Compound	Symmetry	System	Functional	Remark	Result
α-cristobalite SiO2(101) with 4.9 single Si-OH groups per nm²	-	reaction O-WCl4* + H2O + H2O → O-WCl3(OH)* + HCl + H2O (co-reactant's ligand exchange; following O-H* + WCl5 → O-WCl4* + HCl; the grafted W is bonded to one O and one OH of the surface), 1.63 nm² supercell	r²SCAN+rVV10	this method missed its lab check on barriers; a higher saddle may lie on the way; a lower path may exist; the saddle may be that of another motion	activation barrier (from the adsorbed state) 1.36 eV; transition-state energy (relative to the separated reactants) -0.77 eV; reverse barrier (from an intermediate) 0.93 eV; overall barrier (largest rise from any state to a later one, desorption included) 2.27 eV
Ga-Zn-O in the amorphous phase (Ga:Zn at. ratio 1:2)	-	O atom (bonded to 4 Zn; 3.99 Å from the defect) at interstitial H (charge -1; as H on metal; nearest metals Zn at 1.6 Å, Zn at 1.7 Å, Ga at 2.5 Å, Zn at 2.9 Å and Zn at 2.9 Å)	r2SCAN	such values missed their lab check; a learned potential made the glass; usually not the lowest form at this charge; includes a lasting rearrangement of the glass	quadrupole coupling C_Q of ¹⁷O 2.51 MHz; field-gradient asymmetry η 0.40
AlAs	F-43m	recoiling Al atom, bonded to 4 As, 144-atom cell at 0 K, kicked along [0.27 -0.77 1], 48° from pointing at a bonded neighbour, on a line that passes 1.0 Å from the Al atom 3.9 Å ahead, one trajectory after a recoil of 10.9 eV	RPBE on r²SCAN geometries	not checked against measurements	energy stored in the relaxed damage 4.70 eV
RuSi	Pm-3m, cubic	point defect Sb_Ru, rich limits from the elemental reference phases or the onset of spontaneous vacancy formation, neglecting secondary compound phases	optB86b-vdW on r²SCAN geometries	not checked against measurements; may not be converged with the cell's size	solution energy (Ru-rich, Sb from bulk Sb) 5.85 eV; solution energy (Si-rich, Sb from bulk Sb) 5.25 eV
decomposition of surface-bound CHCCHCHO to surface-bound CHCHCCH and oxygen adatom on Pt(111)	-	-	rev-vdW-DF2	not checked against measurements	reaction energy (each species adsorbed separately) 0.45 eV
a shorted capacitor of polar (Pca21) Hf0.5Zr0.5O2 (001) between Ti-ended TiN(111) electrodes	-	8 cation planes thick, ordered alloy, rock-salt TiN strained to fit the film, abrupt single-domain model, polarization counted from cubic fluorite, with Y in place of all the outermost cations and 1/2 O removed for each outermost cation at its top interface, polarized toward the top interface, at the interface that the polarization points away from	r²SCAN+rVV10	not checked against measurements	areal density of contacts from the film's Hf to the electrode's Ti 12.6 per nm²; shortest length of contacts from the film's Hf to the electrode's Ti 2.93 Å; mean length of contacts from the film's Hf to the electrode's Ti 3.40 Å
elementary step H2O* ⟶ OH* + H* on an Ir(211) surface precovered with hexafluoroacetylacetonate at 1.6 nm⁻²	-	1.82 nm² cell, hfac: hexafluoroacetylacetonate	harmonic transition-state theory on r²SCAN+rVV10//rev-vdW-DF2	the same calculation in rev-vdW-DF2 missed its lab check on clean surfaces' barriers	log10 of the forward rate constant in s⁻¹ (200 °C) 4.3; log10 of the forward rate constant in s⁻¹ (300 °C) 5.9; log10 of the forward rate constant in s⁻¹ (400 °C) 7.1; log10 of the backward rate constant in s⁻¹ (300 °C, per site at unit coverages) 1.7
POF3* on Rh(100)	-	-	r²SCAN+rVV10//rev-vdW-DF2	the same calculation in rev-vdW-DF2 missed its lab check	adsorption energy (negative if bound) -1.05 eV; formation energy (against H2O(g), PH3(g), HF(g) and H2(g)) -3.09 eV